Simulation summary

When the Ge_Se defect (site 1 of 3) in HfSe3 [P2_1/m] (1 in 24) is calculated with LDA (remark: doubtful: it includes the strain energy of another functional's geometry), the ΔE_sub is 0.87 eV.
When the neutral v_Cd defect (site 5 of 5) in PbCd5S2Se4 [Cm] (36-atom cell, from the pure elements) is calculated with r2SCAN+rVV10 (remark: doubtful: it includes the strain energy of another functional's geometry), the formation enthalpy is 3.08 eV.
We ran r2SCAN on Pt2Ni2GeTi [P4mm] and found that its average volume per atom is 14.0 Å³/atom.
We ran HSE06 on the Co3AlSi5 (100) surface [C2/c] (11.4 Å film) and found that its calculated energy band gap is 0.00 eV.
We ran HSE06 on the neutral v_Cr defect (site 1 of 2) in MnCr2GeSe6 [R3] (30-atom cell, from the pure elements) (remark: doubtful: it includes the strain energy of another functional's geometry) and found that its formation enthalpy is 3.49 eV.
We ran PBEsol on the neutral v_Au defect (next to 8 Ag and 4 Au) in Au3Ag2 [P4/m] (30-atom cell) and found that its electronic density of states near the Fermi level (within about 0.4 eV) is 0.259 states/eV per atom.
When the Pb_Al defect (5-fold site) in Al2SiO5 [Pnnm] (1 in 8) is calculated with PBEsol (remark: doubtful: the moment doesn't fit the electron count, so bands are partly filled on this k-mesh), the total spin magnetic moment of the cell is 0.500 μB and the largest atomic spin magnetic moment is 0.091 μB.
When the Zn_Mg defect in MgCdTe2 [Pmc2_1] (1 in 8) is calculated with PBEsol, the calculated largest energy gap near the Fermi level is 1.405 eV and the calculated HOMO-LUMO energy gap ΔEHL is 1.405 eV.
When the YCuP (11-20) surface [P-6m2] (7.8 Å film) is calculated with v2-sregTM, the vacuum work function is 3.87 eV.
We ran PBEsol on a (100)-oriented film of BaZnTiSe4 (about 12 Å thick (on the ordered crystal's own axes)) and found that its calculated energy band gap is 1.66 eV.
When a 2D slab of HgGaTeI [P3m1] (3 layers) is calculated with HSEsol (remark: doubtful), the E_vac − E_CBM is 3.75 eV.
We ran WC on the MgBe2S3 (010) surface [Cc] (10.9 Å film) and found that its E_vac − E_CBM is 2.70 eV.